Simulation summary

| Formula | Case | Theory | Remark | Result |
|---|---|---|---|---|
| model 3 of the SiO2/Si(001) interface | regular Si-Si bond with added F (charge +1; 0.6 Å into the Si from the interface; nearest its centre are Si at 0.6 Å, O at 1.3 Å and O at 1.9 Å) in a stack | PBEsol on HSE06 geometries | atoms' shifts narrowly missed their lab check; one small model of the interface; the passivant doesn't stay bonded at the defect; the named bond stays whole, and another breaks | initial-state Si 2p binding-energy shift caused by the defect (one atom 3.2 Å from the defect's centre) 1.06 eV; initial-state Si 2p binding-energy shift caused by the defect (one atom 3.5 Å from the defect's centre) 0.39 eV; initial-state O 1s binding-energy shift caused by the defect (one atom 3.5 Å from the defect's centre) 0.45 eV; initial-state O 1s binding-energy shift caused by the defect (one atom 3.8 Å from the defect's centre) 0.33 eV; initial-state O 1s binding-energy shift caused by the defect (one atom 3.9 Å from the defect's centre) 0.28 eV; initial-state Si 2p binding-energy shift caused by the defect (one atom 4.2 Å from the defect's centre, the lower in value of 2 sorts there) 0.45 eV |
| nitrided SiO2 on the polar faces of 4H-SiC | O vacancy (charge 0; 2.0 Å into the amorphous SiO2 from the interface at the Si face (0001) of 4H-SiC; nearest its centre are Si at 1.5 Å, Si at 1.5 Å and O at 2.5 Å) in a stack | PBEsol on HSE06 geometries | atoms' shifts narrowly missed their lab check; one small model of the interface | initial-state Si 2p binding-energy shift caused by the defect (one atom 1.5 Å from the defect's centre, the lower in value of 2 sorts there) -0.25 eV; initial-state Si 2p binding-energy shift caused by the defect (one atom 1.5 Å from the defect's centre, the higher in value of 2 sorts there) -0.14 eV; initial-state O 1s binding-energy shift caused by the defect (one atom 2.5 Å from the defect's centre) 0.06 eV; initial-state O 1s binding-energy shift caused by the defect (mean over 2 atoms 2.6 Å from the defect's centre, the lower in value of 2 sorts there) -0.03 eV; initial-state O 1s binding-energy shift caused by the defect (one atom 2.6 Å from the defect's centre, the higher in value of 2 sorts there) 0.00 eV; initial-state N 1s binding-energy shift caused by the defect (one atom 2.7 Å from the defect's centre) -0.01 eV |
| HfO2/SiO2 on Si(001) (model 2) | Si dangling bond (backed by two Si and one O) (charge +1; 1.0 Å into the Si from the Si/SiO2 interface at the channel's lower face; nearest its centre are Si at 0.0 Å, O at 1.6 Å and Si at 2.3 Å) in a stack | PBEsol on HSE06 geometries | atoms' shifts narrowly missed their lab check; one small model of the interface | initial-state Si 2p binding-energy shift caused by the defect (one atom 3.9 Å from the defect's centre) 0.45 eV; initial-state O 1s binding-energy shift caused by the defect (one atom 4.0 Å from the defect's centre) 0.35 eV; initial-state Si 2p binding-energy shift caused by the defect (mean over 2 atoms 4.0 Å from the defect's centre, the lower in value of 2 sorts there) 0.34 eV; initial-state Si 2p binding-energy shift caused by the defect (one atom 4.0 Å from the defect's centre, the higher in value of 2 sorts there) 0.43 eV; initial-state O 1s binding-energy shift caused by the defect (one atom 4.1 Å from the defect's centre) 0.27 eV; initial-state O 1s binding-energy shift caused by the defect (one atom 4.2 Å from the defect's centre) 0.32 eV |